DFT results

r2SCAN+SOC predicts that LuScIn [P4/nmm] (on the lattice of LaScIn) has a DOS within ~0.2 eV of E$_F$ of 1.317 states/eV per atom. r2SCAN meta-GGA predicts that alpha-CdSO4 [Pmn21] has a Θ$_D$ (elastic) of 363.7 K.